Relaxed structures from a DFT study of a Ga vacancy near the interface of HfO2 on GaN(0001)

They can include metastable forms and reference structures, such as a clean host or a free molecule. Learned potentials proposed many of the starting structures, and made any amorphous part.

A periodic cell (Ga74H4Hf36N75O73, charge +2, net moment 1 μB), relaxed in r2SCAN:
262
Lattice="11.4785 0 0 -0.4415 11.47 0 0.3635 -0.1144 23.3649" pbc="T T T"
N 8.907 2.621 0.04
N 6.712 0.442 0.072
N 0.567 1.655 0.13
N 5.755 3.445 0.056
N 2.541 4.034 0.122
N 10.934 4.747 0.12
N 10.252 7.881 0.087
N 0.979 10.283 0.111
N 4.843 6.432 0.166
N 1.826 7.059 0.233
N 7.002 8.656 0.213
N 4.143 9.369 0.217
N 3.635 1.029 0.317
N 7.989 5.668 0.278
N 9.319 10.954 0.303
Ga 4.345 4.607 0.743
Ga 0.531 8.466 0.733
Ga 8.825 9.096 0.715
Ga 8.473 0.869 0.791
Ga 5.374 1.67 0.826
Ga 10.684 2.947 0.792
Ga 7.532 3.818 0.772
Ga 1.209 5.283 0.833
Ga 9.811 6.126 0.84
Ga 5.835 10.108 0.843
Ga 2.776 10.639 0.752
Ga 2.222 2.253 0.906
Ga 6.624 6.88 0.967
Ga 3.532 7.652 0.97
Ga -0.35 11.442 0.952
N 8.441 0.779 2.749
N 7.54 3.832 2.747
N 4.399 4.589 2.745
N 0.474 8.419 2.723
N 8.854 9.154 2.718
N 2.695 10.705 2.741
N 5.347 1.561 2.768
N 2.236 2.293 2.839
N 10.641 3.029 2.782
N 1.31 5.332 2.788
N 9.748 6.113 2.798
N 5.804 9.995 2.793
N 6.634 6.873 2.867
N 3.537 7.648 2.893
N 11.073 11.445 2.853
Ga 6.682 0.3 3.417
Ga 3.579 1.012 3.401
Ga 8.867 2.553 3.406
Ga 5.765 3.344 3.391
Ga 7.988 5.596 3.441
Ga 4.865 6.338 3.431
Ga 1.721 7.114 3.422
Ga 10.187 7.916 3.401
Ga 7.109 8.686 3.421
Ga 4.028 9.476 3.387
Ga 0.942 10.169 3.426
Ga 9.286 10.928 3.408
Ga 0.465 1.768 3.46
Ga 2.645 4.091 3.451
Ga 11.051 4.816 3.46
N 6.66 0.248 5.366
N 3.563 1.014 5.356
N 0.453 1.764 5.401
N 8.847 2.532 5.371
N 5.761 3.312 5.35
N 2.639 4.099 5.43
N 11.065 4.834 5.441
N 7.952 5.592 5.397
N 4.861 6.352 5.402
N 1.735 7.111 5.402
N 10.166 7.896 5.356
N 7.083 8.649 5.389
N 4.003 9.449 5.351
N 0.91 10.169 5.372
N 9.284 10.926 5.367
Ga 3.514 7.657 5.767
Ga 8.426 0.737 6.01
Ga 5.333 1.516 5.975
Ga 2.222 2.278 5.989
Ga 10.607 3.035 6.027
Ga 7.526 3.8 6.012
Ga 4.431 4.557 5.996
Ga 9.723 6.129 6.005
Ga 6.628 6.873 6.023
Ga 8.855 9.151 6.047
Ga 5.769 9.934 5.992
Ga 2.655 10.703 5.986
Ga 11.051 11.435 6.013
Ga 0.429 8.403 6.11
Ga 1.328 5.372 6.185
N 5.343 1.459 7.927
N 2.223 2.235 7.939
N 4.46 4.468 7.944
N 3.372 7.869 7.851
N 2.627 10.717 7.937
N 11.473 -0.006 7.967
N 8.414 0.694 7.969
N 10.571 2.997 7.989
N 7.521 3.777 7.98
N 9.684 6.12 7.961
N 6.58 6.847 8.008
N 0.368 8.442 7.991
N 8.806 9.136 8.01
N 5.736 9.897 7.954
N 1.292 5.21 8.22
Ga 3.56 1.005 8.537
Ga 6.667 0.203 8.599
Ga 0.459 1.742 8.594
Ga 8.825 2.463 8.599
Ga 5.774 3.198 8.599
Ga 2.713 3.967 8.576
Ga 10.917 4.798 8.568
Ga 7.97 5.573 8.599
N 3.159 7.016 8.644
Ga 0.855 10.14 8.574
Ga 10.19 7.881 8.655
Ga 7.063 8.653 8.653
Ga 3.995 9.645 8.662
Ga 9.309 10.903 8.652
Ga 5.048 6.034 8.785
Ga 1.317 5.392 10.37
N 6.658 0.186 10.547
N 3.602 0.982 10.453
N 5.716 3.268 10.545
N 7.919 5.562 10.55
N 0.896 10.178 10.532
N 0.503 1.766 10.566
N 8.833 2.462 10.571
N 2.709 4.08 10.582
N 10.961 4.864 10.601
N 7.066 8.68 10.596
N 3.968 9.384 10.568
N 9.338 10.922 10.636
N 4.862 6.283 10.667
N 10.136 7.838 10.668
Ga 2.309 2.253 11.101
Ga 10.62 3.034 11.076
Ga 7.487 3.752 11.077
Ga 6.661 6.899 11.148
Ga 2.645 10.717 11.124
Ga 8.4 0.655 11.216
Ga 5.346 1.47 11.171
Ga 3.578 7.618 11.209
Ga 0.355 8.489 11.204
Ga 11.538 -0.013 11.284
O 1.695 7.008 11.278
Ga 5.743 9.938 11.309
Ga 4.438 4.485 11.403
Ga 9.615 6.088 11.365
Ga 8.828 9.158 11.369
O 2.528 2.02 12.924
O 10.559 2.814 12.931
O 7.479 3.63 12.938
H 8.811 9.213 12.923
O 2.641 10.85 12.931
O 5.401 1.31 12.972
O 6.473 6.935 12.963
O 0.383 0.087 13.146
O 3.504 7.721 13.09
O 0.593 8.706 13.055
O 8.312 0.6 13.153
O 4.666 4.421 13.241
O 9.03 6.088 13.175
O 5.683 9.938 13.161
Hf 1.622 7.134 13.828
Hf 0.755 2.039 13.937
Hf 8.819 2.451 13.941
Hf 3.939 0.873 14.125
Hf 6.852 5.26 14.092
Hf 5.238 8.105 14.204
Hf 1.215 10.26 14.338
O 0.084 5.972 14.477
O 1.594 3.7 14.65
Hf 6.991 11.032 14.739
O 5.211 6.23 14.889
O 6.952 8.948 14.969
O 8.854 4.15 15.069
Hf 9.625 6.17 15.077
Hf 4.042 4.504 15.202
O 1.776 0.997 15.314
O 10.44 1.846 15.35
O 2.613 6.017 15.271
O 2.993 10.63 15.31
O 1.539 8.314 15.392
O 5.661 0.335 15.548
O 7.824 1.691 15.623
O 4.111 2.384 15.624
O 6.06 4.074 15.718
O 7.673 6.382 15.747
O -0.095 10.156 15.837
O 8.639 10.648 15.941
Hf 0.869 4.812 16.14
O 4.303 8.453 16.084
O 9.82 7.876 16.3
Hf 10.77 0.179 16.657
Hf 7.862 8.672 16.704
Hf 6.08 2.139 16.753
O 10.244 5.119 16.789
Hf 9.425 3.111 16.924
Hf 4.254 10.394 16.861
O 2.644 4.148 16.992
Hf 2.979 7.176 16.968
Hf 2.51 1.998 17.104
O 4.559 5.63 17.148
O 6.331 10.109 17.101
Hf 0.093 8.608 17.213
O 0.21 3.274 17.255
O 0.875 6.533 17.303
Hf 6.66 5.452 17.428
O 7.563 3.496 17.596
O 3.585 0.424 17.84
O 0.943 0.944 17.799
O 2.108 8.903 17.866
O 9.846 1.437 18.034
O 6.722 7.472 17.984
O 4.434 2.725 18.224
O 10.618 10.175 18.177
O 6.198 0.844 18.338
O 8.534 5.976 18.626
Hf 10.48 5.766 18.748
O 8.236 9.429 18.68
Hf 3.739 4.61 18.805
O 4.506 9.793 18.851
O 3.1 6.648 18.962
Hf 11.568 2.257 19.143
O 10.891 7.704 19.099
Hf 6.462 10.489 19.145
O 5.804 4.87 19.233
O 2.027 3.15 19.292
O 10.178 3.819 19.352
Hf 4.417 1.017 19.695
Hf 2.928 8.86 19.73
Hf 7.819 7.537 19.803
Hf 9.718 10.419 19.936
O 11.437 0.559 20.331
O 8.44 0.108 20.397
O 6.48 8.927 20.528
O 2.504 10.659 20.459
O 5.618 2.424 20.727
O 5.828 -0.015 20.76
O 10.035 5.929 20.927
O 9.143 8.618 20.913
O 3.881 4.642 20.96
O 1.315 5.241 21
O 1.514 7.917 20.957
O 2.887 1.549 21.132
O 4.096 7.823 21.054
O 11.58 2.885 21.206
O 7.976 3.434 21.173
Hf 6.125 4.345 21.155
O 6.859 6.402 21.227
O 11.232 9.82 21.215
Hf 10.973 7.782 21.294
Hf 7.2 1.287 21.48
Hf 2.053 3.392 21.476
Hf 1.485 -0.09 21.583
Hf 9.974 3.983 21.556
Hf 2.731 6.425 21.607
Hf 5.765 8.035 22.141
H 3.959 1.024 22.667
H 8.234 5.785 22.651
H 9.764 10.868 22.654

A periodic cell (Ga74H4Hf36N75O73, net moment 1 μB), relaxed in r2SCAN:
262
Lattice="11.4785 0 0 -0.4415 11.47 0 0.3635 -0.1144 23.3649" pbc="T T T"
N 8.897 2.609 0.037
N 6.705 0.433 0.074
N 0.561 1.643 0.128
N 5.749 3.437 0.054
N 2.535 4.029 0.117
N 10.924 4.742 0.121
N 10.247 7.876 0.089
N 0.975 10.274 0.114
N 4.835 6.423 0.15
N 1.818 7.053 0.231
N 6.994 8.648 0.217
N 4.137 9.362 0.205
N 3.628 1.018 0.316
N 7.979 5.663 0.28
N 9.312 10.944 0.306
Ga 8.816 9.087 0.729
Ga 8.465 0.858 0.799
Ga 5.367 1.661 0.83
Ga 10.676 2.938 0.793
Ga 7.526 3.811 0.776
Ga 4.34 4.602 0.754
Ga 1.203 5.278 0.843
Ga 9.802 6.121 0.848
Ga 0.525 8.457 0.751
Ga 2.771 10.627 0.769
Ga 2.216 2.246 0.906
Ga 5.822 10.097 0.858
Ga 6.609 6.872 0.978
Ga 3.526 7.645 0.974
Ga -0.354 11.431 0.956
N 7.532 3.825 2.744
N 4.391 4.589 2.746
N 0.471 8.407 2.732
N 8.844 9.143 2.724
N 2.693 10.69 2.749
N 8.432 0.769 2.751
N 5.34 1.554 2.765
N 2.229 2.285 2.834
N 10.633 3.021 2.778
N 1.303 5.329 2.791
N 9.736 6.106 2.8
N 5.785 9.982 2.801
N 6.614 6.865 2.871
N 3.527 7.64 2.878
N 11.066 11.435 2.854
Ga 6.669 0.287 3.428
Ga 3.572 1.002 3.409
Ga 8.858 2.546 3.413
Ga 5.755 3.34 3.396
Ga 10.183 7.907 3.416
Ga 7.095 8.674 3.439
Ga 4.011 9.446 3.441
Ga 0.937 10.157 3.441
Ga 9.278 10.918 3.419
Ga 0.459 1.759 3.465
Ga 2.638 4.085 3.461
Ga 11.044 4.811 3.469
Ga 7.972 5.592 3.453
Ga 4.838 6.346 3.477
Ga 1.733 7.111 3.465
N 5.758 3.302 5.344
N 6.652 0.239 5.366
N 3.557 1.009 5.353
N 0.446 1.755 5.4
N 8.838 2.524 5.369
N 2.63 4.091 5.426
N 11.05 4.824 5.438
N 7.936 5.588 5.4
N 4.835 6.349 5.418
N 1.735 7.101 5.415
N 10.158 7.888 5.361
N 7.071 8.637 5.394
N 3.985 9.42 5.381
N 0.902 10.159 5.377
N 9.277 10.917 5.371
Ga 8.416 0.728 6.018
Ga 5.327 1.51 5.985
Ga 2.218 2.274 5.998
Ga 10.6 3.026 6.03
Ga 7.516 3.794 6.021
Ga 4.427 4.552 6.008
Ga 9.709 6.121 6.013
Ga 3.493 7.638 6.031
Ga 5.75 9.921 6.013
Ga 2.652 10.694 6.005
Ga 11.048 11.423 6.024
Ga 6.595 6.862 6.055
Ga 0.435 8.383 6.129
Ga 8.841 9.139 6.058
Ga 1.32 5.373 6.203
N 5.348 1.461 7.928
N 2.217 2.243 7.941
N 4.468 4.44 7.934
N 3.38 7.95 7.925
N 2.61 10.766 7.937
N 11.469 -0.01 7.972
N 8.415 0.693 7.971
N 10.557 2.977 7.984
N 7.52 3.771 7.982
N 9.663 6.112 7.962
N 6.552 6.832 8.024
N 0.326 8.451 7.999
N 8.783 9.131 8.013
N 5.746 9.924 7.957
N 1.25 5.168 8.197
Ga 3.562 1.017 8.542
Ga 6.663 0.199 8.598
Ga 0.462 1.74 8.59
Ga 8.818 2.459 8.601
Ga 5.767 3.206 8.604
Ga 2.72 3.982 8.56
Ga 10.894 4.779 8.561
Ga 7.934 5.58 8.602
Ga 7.028 8.642 8.647
Ga 3.964 9.599 8.612
Ga 0.872 10.133 8.57
Ga 9.306 10.894 8.648
Ga 10.164 7.877 8.657
Ga 4.921 6.081 8.795
N 3.305 7.059 8.934
Ga 1.345 5.451 10.275
N 6.679 0.193 10.548
N 3.606 1.004 10.46
N 0.908 10.174 10.535
N 0.512 1.766 10.568
N 8.85 2.468 10.578
N 5.732 3.247 10.552
N 2.717 4.102 10.57
N 10.984 4.868 10.581
N 7.95 5.556 10.555
N 7.069 8.672 10.598
N 3.998 9.45 10.559
N 9.349 10.92 10.633
N 4.951 6.213 10.748
N 10.129 7.844 10.671
Ga 3.557 7.588 10.9
Ga 2.32 2.283 11.084
Ga 10.641 3.049 11.064
Ga 7.493 3.757 11.068
Ga 2.668 10.721 11.108
Ga 8.416 0.66 11.197
Ga 5.359 1.462 11.168
Ga 6.676 6.882 11.155
Ga 0.357 8.485 11.198
Ga 11.552 -0.016 11.274
Ga 9.641 6.08 11.344
Ga 5.739 9.939 11.278
Ga 4.458 4.482 11.405
O 1.629 6.983 11.355
Ga 8.82 9.157 11.363
O 2.539 2.034 12.916
O 10.577 2.825 12.928
O 7.487 3.645 12.941
H 8.805 9.238 12.92
O 2.638 10.869 12.927
O 5.421 1.297 12.978
O 6.54 6.97 12.993
O 3.513 7.736 13.019
O 0.387 0.085 13.148
O 8.333 0.61 13.14
O 0.582 8.713 13.062
O 9.056 6.09 13.167
O 5.72 9.961 13.151
O 4.667 4.373 13.26
Hf 1.672 7.136 13.742
Hf 0.77 2.031 13.919
Hf 8.829 2.464 13.917
Hf 3.94 0.879 14.112
Hf 6.869 5.282 14.09
Hf 5.209 8.101 14.13
Hf 1.234 10.246 14.325
O 0.104 5.981 14.469
O 1.596 3.687 14.662
Hf 6.978 11.02 14.677
O 5.213 6.235 14.867
O 6.923 8.954 14.976
O 8.886 4.159 15.055
Hf 9.651 6.193 15.054
Hf 4.056 4.505 15.187
O 2.619 6.014 15.242
O 1.821 1.011 15.298
O 10.454 1.842 15.346
O 3.017 10.632 15.3
O 1.559 8.311 15.364
O 5.686 0.327 15.551
O 7.836 1.72 15.608
O 4.143 2.384 15.629
O 6.076 4.088 15.73
O 7.688 6.386 15.752
O -0.071 10.184 15.839
O 8.625 10.649 15.925
Hf 0.872 4.83 16.119
O 4.314 8.455 16.066
O 9.825 7.904 16.279
Hf 10.741 0.176 16.647
Hf 6.105 2.141 16.736
Hf 7.848 8.677 16.689
O 10.236 5.152 16.784
Hf 9.437 3.126 16.894
Hf 2.983 7.188 16.925
Hf 4.266 10.385 16.853
O 2.642 4.149 16.989
Hf 2.528 1.995 17.083
O 4.566 5.639 17.14
O 6.327 10.094 17.132
Hf 0.103 8.616 17.187
O 0.178 3.318 17.267
O 0.878 6.548 17.287
Hf 6.67 5.453 17.424
O 7.583 3.507 17.596
O 3.592 0.424 17.833
O 0.938 0.975 17.768
O 2.118 8.915 17.846
O 9.845 1.45 18.027
O 6.727 7.472 17.988
O 4.43 2.727 18.233
O 10.622 10.18 18.17
O 6.212 0.856 18.338
O 8.544 5.981 18.633
Hf 10.492 5.769 18.741
O 8.241 9.436 18.683
Hf 3.737 4.624 18.79
O 3.095 6.66 18.936
O 4.502 9.809 18.862
Hf 11.57 2.269 19.133
O 10.901 7.707 19.094
O 5.805 4.874 19.23
Hf 6.465 10.494 19.154
O 2.018 3.17 19.294
O 10.188 3.835 19.38
Hf 4.429 1.027 19.682
Hf 2.929 8.849 19.714
Hf 7.824 7.542 19.799
Hf 9.724 10.424 19.931
O 11.454 0.56 20.312
O 8.449 0.117 20.406
O 6.482 8.931 20.533
O 2.494 10.643 20.461
O 5.627 2.432 20.724
O 5.834 -0.002 20.763
O 10.035 5.942 20.934
O 9.147 8.624 20.91
O 3.877 4.649 20.952
O 1.31 5.246 21.008
O 4.098 7.811 21.041
O 1.516 7.918 20.957
O 2.891 1.549 21.118
O 11.585 2.88 21.211
O 7.977 3.451 21.18
Hf 6.121 4.356 21.155
O 6.862 6.405 21.221
O 11.229 9.827 21.218
Hf 10.974 7.785 21.297
Hf 7.205 1.298 21.492
Hf 2.054 3.393 21.468
Hf 1.489 -0.091 21.584
Hf 9.982 3.993 21.557
Hf 2.729 6.427 21.616
Hf 5.76 8.034 22.145
H 3.956 1.006 22.664
H 8.225 5.782 22.654
H 9.754 10.854 22.657

A periodic cell (Ga74H4Hf36N75O73, charge +1), relaxed in r2SCAN:
262
Lattice="11.4785 0 0 -0.4415 11.47 0 0.3635 -0.1144 23.3649" pbc="T T T"
N 8.905 2.616 0.038
N 6.71 0.436 0.072
N 0.565 1.651 0.13
N 5.754 3.441 0.054
N 2.54 4.034 0.12
N 10.933 4.746 0.122
N 10.252 7.878 0.09
N 0.979 10.277 0.116
N 4.839 6.428 0.159
N 1.823 7.057 0.237
N 6.999 8.652 0.217
N 4.141 9.365 0.211
N 3.632 1.023 0.318
N 7.985 5.667 0.28
N 9.317 10.948 0.305
Ga 4.345 4.605 0.75
Ga 0.53 8.46 0.748
Ga 8.822 9.091 0.724
Ga 8.471 0.863 0.794
Ga 5.372 1.665 0.826
Ga 10.683 2.944 0.795
Ga 7.531 3.815 0.773
Ga 1.209 5.283 0.844
Ga 9.809 6.123 0.845
Ga 2.775 10.632 0.765
Ga 2.22 2.25 0.905
Ga 5.829 10.102 0.854
Ga 6.617 6.876 0.974
Ga 3.531 7.649 0.976
Ga -0.351 11.437 0.954
N 8.438 0.774 2.749
N 7.539 3.828 2.744
N 4.397 4.589 2.747
N 0.478 8.41 2.736
N 8.851 9.147 2.723
N 2.697 10.696 2.75
N 5.345 1.556 2.765
N 2.233 2.29 2.836
N 10.64 3.027 2.783
N 1.31 5.336 2.797
N 9.745 6.109 2.801
N 5.793 9.986 2.801
N 6.625 6.867 2.872
N 3.536 7.644 2.888
N 11.07 11.441 2.854
Ga 6.676 0.292 3.422
Ga 3.577 1.008 3.404
Ga 8.865 2.549 3.409
Ga 5.763 3.341 3.39
Ga 7.982 5.593 3.446
Ga 10.188 7.911 3.411
Ga 7.102 8.679 3.432
Ga 4.019 9.456 3.426
Ga 0.94 10.164 3.435
Ga 9.283 10.922 3.413
Ga 0.463 1.764 3.463
Ga 2.642 4.089 3.457
Ga 11.052 4.816 3.469
Ga 4.852 6.342 3.461
Ga 1.739 7.117 3.462
N 5.764 3.3 5.342
N 6.657 0.241 5.365
N 3.559 1.015 5.353
N 0.449 1.76 5.401
N 8.846 2.527 5.37
N 2.633 4.096 5.429
N 11.065 4.832 5.446
N 7.95 5.587 5.398
N 4.854 6.341 5.415
N 1.754 7.114 5.433
N 10.165 7.892 5.362
N 7.076 8.641 5.393
N 3.991 9.43 5.378
N 0.903 10.167 5.375
N 9.279 10.92 5.368
Ga 8.421 0.731 6.013
Ga 5.33 1.509 5.979
Ga 2.217 2.278 5.995
Ga 10.605 3.033 6.03
Ga 7.523 3.795 6.015
Ga 4.431 4.542 5.996
Ga 9.719 6.125 6.012
Ga 6.617 6.862 6.039
Ga 3.529 7.641 5.957
Ga 5.758 9.927 6.005
Ga 2.65 10.704 5.994
Ga 11.046 11.431 6.019
Ga 0.434 8.397 6.121
Ga 8.848 9.144 6.053
Ga 1.33 5.379 6.204
N 5.343 1.45 7.926
N 2.208 2.249 7.94
N 4.46 4.416 7.927
N 2.596 10.77 7.932
N 11.459 -0.005 7.97
N 8.409 0.693 7.969
N 10.565 2.994 7.988
N 7.52 3.771 7.979
N 9.674 6.117 7.964
N 6.557 6.828 8.014
N 3.427 7.932 7.952
N 0.353 8.451 7.998
N 8.788 9.13 8.012
N 5.725 9.905 7.956
N 1.281 5.215 8.231
Ga 3.552 1.027 8.54
Ga 6.661 0.194 8.599
Ga 0.454 1.742 8.594
Ga 8.821 2.46 8.599
Ga 5.774 3.188 8.6
Ga 2.71 3.978 8.573
Ga 10.91 4.795 8.568
Ga 7.95 5.574 8.6
Ga 7.033 8.641 8.646
Ga 3.952 9.662 8.646
Ga 0.854 10.148 8.575
Ga 10.177 7.88 8.657
Ga 9.298 10.897 8.651
Ga 4.972 6.017 8.766
N 3.31 7.085 8.862
Ga 1.312 5.399 10.355
N 6.664 0.19 10.547
N 3.598 0.999 10.457
N 5.723 3.255 10.547
N 0.896 10.177 10.536
N 0.502 1.765 10.569
N 8.835 2.461 10.573
N 2.711 4.09 10.582
N 10.958 4.858 10.598
N 7.933 5.557 10.552
N 7.06 8.678 10.592
N 3.978 9.439 10.566
N 9.337 10.92 10.635
N 4.913 6.242 10.684
N 10.124 7.84 10.67
Ga 3.546 7.603 11.002
Ga 2.309 2.267 11.098
Ga 10.62 3.033 11.073
Ga 7.487 3.753 11.073
Ga 6.663 6.89 11.136
Ga 2.649 10.726 11.122
Ga 8.402 0.656 11.209
Ga 5.348 1.466 11.171
Ga 0.346 8.488 11.201
Ga 11.538 -0.015 11.282
O 1.64 6.986 11.323
Ga 5.732 9.941 11.291
Ga 4.449 4.486 11.4
Ga 9.619 6.084 11.358
Ga 8.815 9.156 11.364
O 2.528 2.026 12.923
O 10.56 2.813 12.931
O 7.483 3.637 12.94
H 8.8 9.22 12.919
O 2.635 10.863 12.933
O 5.404 1.306 12.976
O 6.501 6.952 12.963
O 3.513 7.717 13.005
O 0.38 0.085 13.149
O 8.316 0.602 13.148
O 0.584 8.71 13.056
O 4.67 4.404 13.244
O 9.032 6.087 13.176
O 5.7 9.956 13.155
Hf 1.655 7.134 13.768
Hf 0.756 2.034 13.932
Hf 8.818 2.454 13.934
Hf 3.933 0.88 14.122
Hf 6.869 5.28 14.084
Hf 5.213 8.103 14.145
Hf 1.222 10.249 14.33
O 0.097 5.983 14.465
O 1.584 3.699 14.645
Hf 6.977 11.02 14.708
O 5.22 6.238 14.873
O 6.931 8.944 14.965
O 8.878 4.152 15.065
Hf 9.645 6.18 15.067
Hf 4.057 4.508 15.188
O 2.623 6.017 15.243
O 1.796 1.012 15.31
O 2.997 10.636 15.308
O 10.443 1.839 15.35
O 1.559 8.313 15.363
O 5.666 0.332 15.548
O 7.826 1.701 15.617
O 4.126 2.39 15.626
O 6.074 4.083 15.718
O 7.687 6.385 15.749
O -0.08 10.169 15.841
O 8.631 10.642 15.929
Hf 0.875 4.823 16.124
O 4.306 8.458 16.057
O 9.825 7.889 16.29
Hf 10.752 0.173 16.652
Hf 6.09 2.142 16.742
Hf 7.852 8.672 16.687
O 10.248 5.134 16.789
Hf 9.435 3.119 16.912
Hf 2.984 7.185 16.933
Hf 4.254 10.388 16.854
O 2.646 4.155 16.985
Hf 2.513 2.002 17.096
O 4.567 5.635 17.137
O 6.326 10.103 17.107
Hf 0.101 8.611 17.199
O 0.206 3.289 17.254
O 0.884 6.547 17.282
Hf 6.667 5.452 17.419
O 7.575 3.503 17.594
O 3.59 0.429 17.835
O 0.94 0.952 17.786
O 2.119 8.913 17.845
O 9.847 1.442 18.031
O 6.721 7.472 17.98
O 4.437 2.732 18.226
O 10.617 10.172 18.174
O 6.207 0.852 18.336
O 8.541 5.983 18.631
Hf 10.485 5.768 18.747
O 8.233 9.433 18.677
Hf 3.74 4.623 18.793
O 3.101 6.659 18.938
O 4.505 9.796 18.852
Hf 11.571 2.258 19.136
O 10.912 7.702 19.096
Hf 6.461 10.493 19.142
O 5.807 4.878 19.228
O 2.029 3.153 19.287
O 10.185 3.823 19.358
Hf 4.424 1.03 19.684
Hf 2.93 8.847 19.716
Hf 7.81 7.543 19.795
Hf 9.719 10.419 19.933
O 11.445 0.557 20.323
O 8.443 0.111 20.401
O 6.478 8.934 20.532
O 2.495 10.642 20.456
O 5.625 2.43 20.723
O 5.828 -0.007 20.757
O 10.048 5.929 20.931
O 9.147 8.613 20.902
O 3.885 4.645 20.954
O 1.324 5.241 21
O 4.1 7.811 21.045
O 1.52 7.914 20.961
O 2.892 1.545 21.125
O 11.587 2.883 21.204
O 7.979 3.442 21.175
Hf 6.125 4.353 21.151
O 6.86 6.406 21.224
O 11.227 9.821 21.219
Hf 10.977 7.782 21.296
Hf 7.201 1.291 21.483
Hf 2.059 3.391 21.47
Hf 1.489 -0.097 21.581
Hf 9.981 3.983 21.556
Hf 2.735 6.425 21.62
Hf 5.762 8.037 22.145
H 3.957 1.011 22.666
H 8.232 5.785 22.654
H 9.761 10.859 22.656
